Computed values

Q: What does r2SCAN meta-GGA give for AgBiCu<sub>2</sub> (F-43m)?
A: The E<sub>form</sub> is 0.38 eV/atom.